{"formula": "(-111) surface of monoclinic HfO2, originally clean, then Br-substituted (O replaced by 2 Br, 0.8 per nm²)", "case": "recoil ejection of HfBr from the surface, outward kick normal to the surface on all of HfBr including shared ligands, 6 Hf-O and 1 Br-Hf bonds to the surface, Hf 2.67 Å below the highest atom, A = 1.31 nm², T = 0 K", "xc": "DFT (r2SCAN)", "average net atomic charge (Bader) per O atom bonded to it before the recoil is applied [e]": -1.32}